Computed values

With HSEsol, we obtain for PtPd2Cu (P4/mmm) a θD from the mean sound velocity of 288.3 K. With LDA, we obtain for TlK2Cl3 (Immm) a θD from the mean sound velocity of 184.0 K. Calculations on Bi2CaBa2 (P-3m1) with PET-OMAD-S (machine-learned potential) yield a θD from the mean sound velocity of 126.0 K. With LDA, we obtain for ordered Cs2CdSn0.5Si0.5 (Amm2) a θD from the mean sound velocity of 109.1 K.